Calculated properties

| compound | space group | case | method | remark | result |
|---|---|---|---|---|---|
| amorphous Si3N4 with 4.3 NH2 and 4.3 NH per nm² | - | reaction N-H* + Hf(NMe2)4 → N-Hf(NMe2)3* + HNMe2 (Hf(NMe2)4 = tetrakis(dimethylamido)hafnium) at a full inhibitor layer of butylamine (bound by BuNH2 → C4H11N*; 1.7 per nm²), 1.16 nm² cell | r2SCAN+rVV10 | one patch of a glass that a learned potential made; the reference layer relaxed to a lower form; the slab has a lower form | Bader partial charge on the reacting H atom in the transition-state structure 0.48 e; Bader partial charge on the reacting Hf atom in the transition-state structure 2.48 e |
| Au | Fm3̄m | isolated [100] wire in vacuum, 1.32 nm in diameter,, 32 atoms per repeat, 300 K, current along the wire | PBEsol on rescaled r2SCAN geometries | not checked against measurements | ballistic-limit conductance (chemical potential shift Δμ = -0.2 eV) 9.49 G₀; ballistic-limit conductance (chemical potential shift Δμ = -0.1 eV) 10.6 G₀; ballistic-limit conductance (chemical potential shift Δμ = +0.1 eV) 14.6 G₀; ballistic-limit conductance (chemical potential shift Δμ = +0.2 eV) 13.1 G₀ |
| amorphous InGaZnO4 (cooled at 3 K/ps) | - | O atom (bonded to 3 In and 1 Ga; to 2 In and 1 Ga without the defect; 2.58 Å from the defect) at an O vacancy holding one H (charge +1; as H on metal; the missing O was bonded to 2 Ga and 1 Zn; nearest metals Ga at 1.8 Å, Ga at 2.0 Å, Zn at 2.7 Å, Zn at 2.9 Å and Zn at 3.2 Å) | r²SCAN | such values missed their lab check; a learned potential made the glass | C_Q (e²qQ/h) of ¹⁷O 3.33 MHz; ηQ 0.77 |
| gas-phase reaction Al(N(CH3)2)2Cp → Al(N(CH3)2)Cp + N(CH3)2 | - | - | rev-vdW-DF2//PBE0-D3(BJ) | not checked against measurements | enthalpy change for the reaction at 298 K 327.2 kJ/mol |